DFT results

1. V_O near the m-HfO<sub>2</sub>(001)/a-SiO<sub>2</sub> interface, 5.9 Å into monoclinic HfO<sub>2</sub> from interface 2, site bonded to 3 Hf: HSE06 hybrid DFT (remark: one site in one model; this method missed its lab check) thermodynamic transition level ε(-1/-2) referenced to the valence band maximum of monoclinic HfO<sub>2</sub> 5.56 eV, (-1/-2) charge-state transition energy measured downward from the bottom of the monoclinic HfO<sub>2</sub> conduction band 0.12 eV, -1/-2 trap level above the valence band edge of amorphous SiO<sub>2</sub> 6.15 eV, energy from the -1/-2 transition level up to the amorphous SiO<sub>2</sub> CBM 1.32 eV